Simulation summary

crystal & symmetry & case & functional & remark & result & experiment \\
\hline
AuF$_4$Na & I4/mcm & +1% (110) biaxial strain & GGA-PBEsol & doubtful & hole mass (harmonic mean over directions) 2.230 m_e & - \\
GaInO$_3$ & R32 & -0.75% (10$\bar{1}$0) biaxial strain & HSE06@PBE & - & computed smallest direct gap 3.089 eV & unstrained GaInO3 (β-Ga2O3 type, C2/m): band gap 3.3 eV (approximate) \\
ordered Cd$_{0.75}$Zn$_{0.25}$Se & P2$_1$ & +1% strain applied along the [001] axis & GGA-PBE & - & hole mass (harmonic mean over directions) 0.218 m_e; energy relative to the unstrained cell 0.362 meV/atom; uniaxial stress, positive in tension 0.421 GPa & - \\
Bi$_2$O$_6$PbZr & R32 & P = 6 GPa & GGA-PBE & - & hole mass (harmonic mean over directions) 0.680 m_e & - \\
CrO$_6$Sr$_2$V & P4/mmm & - & PET-OMat-S (machine-learned potential) & not the ground state & lowest optical phonon at the zone centre (negative if imaginary) -214.1 cm⁻¹ & - \\
InS & - & two-dimensional crystal & GGA-PBEsol & - & mean distance to the nearest neighbour 2.517 Å; height between the outermost atoms 5.157 Å; lattice constant a 3.842 Å; mean distance from the S site to its 3 nearest neighbours 2.517 Å & - \\
N$_2$RuZr & R$\bar{3}$m & - & HSE06@PBE & - & computed band gap 1.66 eV & - \\
Bi$_4$GeSnTe$_8$ & - & two-dimensional crystal & GGA-PBEsol & - & electron affinity 4.33 eV & - \\
O$_4$TiV & P2$_1$/m & -3% strain applied along the [010] axis & GGA-PBEsol & - & largest spin moment on one atom 0.648 μB; energy relative to the unstrained cell 3.524 meV/atom; uniaxial stress, positive in tension -2.218 GPa & - \\
CoNiPd & P3m1 & -1% (11$\bar{2}$0) biaxial strain & EAM (force field) & - & volume 12.4 Å³/atom & - \\
Al$_8$LaMn$_4$ & I4/mmm & - & GGA-PBEsol & - & density of states within about 0.4 eV of the Fermi level 0.723 states/eV per atom; spin polarisation near the Fermi level -13.72 %; largest spin moment on one atom 2.095 μB & - \\
CdHgSSe & P3m1 & - & Stillinger-Weber (force field) & - & lowest optical phonon at the zone centre (negative if imaginary) 41.30 cm⁻¹ & - \\
Bi$_2$Mg$_2$Sr & P$\bar{3}$m1 & -1.2% strain applied along the [11$\bar{2}$0] axis & PET-OMAD-S+D3(BJ) (machine-learned potential) & - & volume 29.5 Å³/atom & - \\
PbS$_3$Si & R3c & +2% strain applied along the [0001] axis & GGA-PBE & - & computed band gap 1.51 eV & - \\
Ge2SbAlTe5 & P3m1 & - & rev-vdW-DF2 & - & volume 28.4 Å³/atom & - \\
In2GaSe4 & - & sheet, -1.5% biaxial strain in its plane & RPBE & - & density of states within about 0.2 eV of the Fermi level 0.444 states/eV per atom & - \\